the gas-phase dissociative electron attachment e⁻ + AlBrI2 → AlI2⁻ + Br by B2GP-PLYP-D3(BJ)//ωB97X-D3(BJ) (remark: not checked against measurements) => thermochemical threshold at 0 K 1.52 eV
gas-phase dissociative electron attachment e⁻ + AlMe(NEt2) → Al(NEt2) + CH3⁻ by CCSD(T)//ωB97X-D3(BJ) (remark: not checked against measurements) => thermochemical threshold at 0 K 1.61 eV
the gas-phase dissociative electron attachment e⁻ + ScHCl2 → ScCl2⁻ + H by CCSD(T)//ωB97X-D3(BJ) (remark: not checked against measurements; spin-contaminated) => thermochemical threshold at 0 K 1.51 eV
gas-phase dissociative ionization e⁻ + ZnEt → Zn + C2H5⁺ + 2 e⁻ by CCSD(T)//ωB97X-D3(BJ) (remark: not checked against measurements) => thermochemical threshold at 0 K 8.60 eV
reaction AlH2(OH2)(g) + e⁻ → AlH(OH2)⁻(g, weakly bound fragment complex) + H(g) by B2GP-PLYP-D3(BJ)//ωB97X-D3(BJ) (remark: not checked against measurements) => thermochemical threshold at 0 K 2.11 eV
the gas-phase dissociative electron attachment e⁻ + MnCp(OH) → Mn(OH)⁻ + Cp by r²SCAN-D4//ωB97X-D3(BJ) (remark: not checked against measurements) => thermochemical threshold at 0 K 2.35 eV
the gas-phase dissociative electron attachment e⁻ + SeMeBr → SeBr + CH3⁻ by PBE0-D3(BJ)//ωB97X-D3(BJ) (remark: not checked against measurements) => thermochemical threshold at 0 K 2.60 eV
gas-phase ion-pair formation e⁻ + AlMe2(vinyl) → AlMe(vinyl)⁺ + CH3⁻ + e⁻ by PBE0-D3(BJ)//ωB97X-D3(BJ) (remark: not checked against measurements) => thermochemical threshold at 0 K 9.73 eV
WBr⁺ formation from gas-phase WBr2 (e⁻ + WBr2 → WBr⁺ + Br + 2e⁻) by r²SCAN-D4//ωB97X-D3(BJ) (remark: not checked against measurements) => thermochemical threshold at 0 K 11.80 eV
I⁻ production by DEA to gas-phase CHClI with CHCl as the neutral fragment by CCSD(T)//ωB97X-D3(BJ) (remark: not checked against measurements; a ground state's spin is unsure; spin-contaminated) => thermochemical threshold at 0 K -0.62 eV
gas-phase dissociative electron attachment e⁻ + TaCl2(NMe2) → TaCl(NMe2)⁻ + Cl by CCSD(T)//ωB97X-D3(BJ) (remark: not checked against measurements; a ground state's spin is unsure) => thermochemical threshold at 0 K 4.04 eV
the gas-phase dissociative ionization e⁻ + GaMe2(NH2) → GaMe(NH2) + CH3⁺ + 2 e⁻ by ωB97M-V//ωB97X-D3(BJ) (remark: not checked against measurements) => thermochemical threshold at 0 K 13.03 eV